Simulation summary

CeZnIn (P63/mmc) by HISS => magnetic moment per atom 0.50 Bohr magnetons per atom
LaClAt2 (R3m) by r2SCAN+D3(BJ) => volume 39.6 Å³/atom
HfZrB2 (P4/mmm) by DFT-PBEsol => lowest q = 0 optical phonon frequency ν_opt (minus sign if imaginary) 141.2 1/cm
Au2Bi3 (P63/mmc) by PET-OMat-S (machine-learned potential) => G_VRH 9.16 GPa, VRH Young's modulus 26.36 GPa, stiffness matrix element C11 80.57 GPa, stiffness matrix element C12 69.10 GPa, stiffness matrix element C13 67.38 GPa, stiffness matrix element C33 80.34 GPa
Nb4V4Ru4Al3Ga (P-43m), on the lattice of Nb4Mn4Ru4Al3Ga by MS-PBEl => magnetic moment per atom 0.74 Bohr magnetons per atom
NiAu2CuSn2 (Immm) by PET-OMat-S (machine-learned potential) => G_VRH 26.94 GPa, VRH Young's modulus 73.89 GPa, isotropic Poisson ratio (VRH) 0.371, aggregate compressional wave velocity VP 3.391 km/s, isotropic aggregate VS 1.535 km/s, Debye temperature (elastic) 195.8 K
La3Ni2O6 (I4/mmm), +2.4% biaxial strain in the (001) plane by PBEsol+DMFT => maximum long-time d-shell magnetic moment in the paramagnetic phase 1.451 μ_B, largest instantaneous d-electron local moment 1.635 μ_B
AgCuHgGeTe4 (C2), C2 site ordering by N12 (remark: doubtful: it includes the strain energy of another functional's geometry) => formation energy -0.02 eV/atom
ordered CdS0.25Te0.75 (R3m) by DFT-PBEsol => formation energy -0.40 eV/atom
CoPd (Pmma), at 20 GPa by PBEsol+SOC => magnetic moment per atom 1.10 Bohr magnetons per atom [experiment: CoPd (Fm-3m) at ambient pressure: saturation moment per atom 1.16 μB (extrapolated to 0 K and infinite field, magnetic induction)]
HgIn4Sb4Se (R3m) by DFT-HSE06 => calculated minimum direct energy gap 0.181 eV
Rh4Fe (R-3m) by DFT-r2SCAN => magnetic moment per atom 0.65 Bohr magnetons per atom
Mn2Fe3Al4 (P-3m1) by DFT-PBEsol => magnetic moment per atom 0.71 Bohr magnetons per atom
C14H8Se2 (P21/c), under 1.5 GPa by HSE06+D3 => distance from selenium to the furthest atom in its first coordination sphere 1.869 Å, volumetric change -10.63 %
LaPdGa2 (Cmcm) by DFT-PBEsol => formation energy -0.79 eV/atom
BaMgAgGa (R3m), +1.2% uniaxial strain along [0001] by DFT-PBEsol => density of states within about 0.2 eV of the Fermi energy 0.636 states/eV per atom, mean Fermi velocity ⟨vF⟩ 3.584 10⁵ m/s, tension-positive uniaxial stress 0.531 GPa